Computed values

Crystal  Space group  System  Functional  Average DOS within approximately ±0.4 eV of the Fermi level [states/eV per atom]
VCr₃  P4/mmm  molybdenum atom occupying a vanadium lattice site (Mo_V), substitution level 1/8  DFT (PBEsol)  0.614